Simulation summary

- tetragonal AgNiIn (I4mm), (1 0 0) surface, 7.9 Å thick layer: DFT-LDA electronic density of states near the Fermi level (within about 0.2 eV) 0.573 states/eV per atom
- monoclinic Al₂CS (Cm), neutral missing Al atom (V_Al) (3-fold site), (112̄0) biaxial strain ε = -1.6% (indexed on the ordered crystal's axes), 32 atoms per cell, elemental reference states: PBE+D3(BJ) (remark: doubtful: it includes the strain energy of another functional's geometry) defect formation enthalpy ΔHf 6.08 eV
- orthorhombic Hf₂V₂TiN₅ (Immm): DFT (PBEsol) calculated band-gap energy 0.00 eV
- rhombohedral LaYB₆C₆ (R3m): DFT (PBEsol) (remark: doubtful: the cell and its end members may not have kept one structure) alloy formation enthalpy from the R3m parent compounds LaB₃C₃ and YB₃C₃ 40.99 meV/atom
- In3Al3P3SbAs2 (Pm): DFT (PBE) polycrystalline longitudinal sound velocity 4.887 km s⁻¹, transverse elastic wave velocity in the polycrystal 2.753 km s⁻¹, θD from elastic constants 308.8 K
- monoclinic Ge₂SiN₄ (Cc), neutral missing N atom (V_N) (site 2 of 4), 28-atom supercell: DFT (PBEsol) M_tot per cell 1 μ_B, max. atomic spin moment ms 0.147 μ_B
- HfSnS4 (Imma), (110) surface, 10.3 Å film: DFT (PBEsol) ionization potential 6.23 eV
- tetragonal AgCu (P4/nmm), (1 1 0) surface, 7.9 Å thick layer: DFT (PBEsol) (remark: doubtful: the k-mesh, or the interpolation on it, may be too coarse) electronic density of states near the Fermi level (within about 0.2 eV) 0.358 states/eV per atom
- trigonal GaAlNAs (P3m1), (112̄0) surface, 3.6 Å thick layer: DFT (PBEsol) CBM depth below vacuum 3.27 eV
- monoclinic GeSi₂N₄ (Cc), C dopant on a N site (C_N) (site 2 of 4), 1-in-16 replacement: DFT (PBE) unit-cell parameter a 6.601 Å, unit-cell parameter b 9.385 Å, c lattice constant 5.763 Å, average bond length at the dopant site (3 nearest neighbors) 1.862 Å, per-atom volume change ΔV/V0 1.185 %
- rhombohedral In₃GaO₆ (R3): DFT (PBE) unit-cell parameter a 5.455 Å, c lattice constant 14.45 Å, density ρ 6.827 g cm⁻³, average distance from each atom to its closest neighbor 2.077 Å, mean separation ⟨d⟩ between indium and its 6 closest neighbors 2.219 Å
- trigonal Al₆As₂PSb₃ (P31m), Se dopant on a Sb site (Se_Sb), Se doping level: 16.7%: rSCAN calculated largest Eg near the Fermi energy 0.711 eV, calculated ε(lowest unoccupied) − ε(highest occupied) 0.000 eV
- rhombohedral Ga₂PAs (R3m), neutral P-on-As antisite defect (P_As) (site 1 of 2), 32-atom supercell: HSE06@PBE calculated largest Eg near the Fermi energy 1.890 eV, calculated ε(lowest unoccupied) − ε(highest occupied) 1.890 eV [observed: undoped GaP0.5As0.5 (alloy, F-43m): band gap 2.05 eV]
- rhombohedral Zr₂N₂ClBr (R3m), nanosheet, 2-layer-thick film: SevenNet-l3i5+D3(BJ) (machine-learned potential) energy of cleavage 0.29 J/m^2
- MgSnN2 (R3m), (11-20) surface, 3.4 Å film: DFT (PBEsol) surface energy σ 1.25 J/m^2
- antifluorite magnesium silicide, neutral Cu interstitial defect (Cuᵢ), 24-atom supercell: r2SCAN meta-GGA maximum host-atom displacement 0.025 Å